* TiV2Si2C5 (P3m1): DFT-HSE06 (remark: without LO-TO splitting) highest Γ-point phonon frequency 826 cm-1
* TiF (R-3m), at 3 GPa: rVV10 (remark: without LO-TO splitting) highest Γ-point phonon frequency 527 cm-1
* LaCoGa5 (P4/mmm): vdW-DF2 (remark: without LO-TO splitting) highest Γ-point phonon frequency 193 cm-1
* Hg3SSe2 (P3m1), -0.8% uniaxial strain along [11-20]: DFT-PBEsol (remark: without LO-TO splitting) highest Γ-point phonon frequency 265 cm-1